Computed values

ferroelectric orthorhombic (Pca2_1) HfO$_{2}$(111) sandwiched between short-circuited Au(111) electrodes, 6 cation planes thick, fcc Au strained to fit the film, abrupt single-domain model, polarization counted from cubic fluorite, at the interface that the polarization points away from; r2SCAN+rVV10 (remark: not checked against measurements; the electrode is strained by up to 7.7%; an electrode reconstructed); areal density of contacts between oxygen in the film and gold in the electrode: 4.5 per nm²; min. contact length (film O to electrode Au): 2.11 Å; average O–Au contact length (O in the film, Au in the electrode): 2.16 Å; areal density of contacts between hafnium in the film and gold in the electrode: 11.1 per nm²; min. contact length (film Hf to electrode Au): 3.37 Å; average Hf–Au contact length (Hf in the film, Au in the electrode): 3.54 Å